{"compound": "β-Si3N4(0001) with 6.0 NH2 and 6.0 NH per nm²", "system": "etch step (*N)2(*NH)SiH + HF(g) + H2O(g) → (*N)2(*NH)SiF + H2(g) + H2O(g) (HF replacing H, with H2O as the proton's relay), 1.50 nm² cell", "method": "r²SCAN+rVV10", "remark": "not checked against measurements", "co-adsorption energy of both molecules before reaction (negative if bound) [eV]": -1.44}
{"compound": "SiO2(101) (α-cristobalite, 4.9 Cl/nm²)", "system": "etch step (*O)3SiCl + HF(g) + NH3(g) → (*O)2SiClF + *OH + NH3(g) (HF breaking the Si-O back bond, with NH3 as the proton's relay), A_cell = 1.63 nm²", "method": "rev-vdW-DF2//r²SCAN+rVV10", "remark": "not checked against measurements", "co-adsorption energy of both molecules before reaction (negative if bound) [eV]": -0.94, "reaction energy (from the separated reactants to the separated products) [eV]": 0.20, "reaction energy (from the separated reactants to the separated products, at the best site found) [eV]": -0.28, "reaction energy (from the separated reactants to the adsorbed products, before desorption) [eV]": -0.43}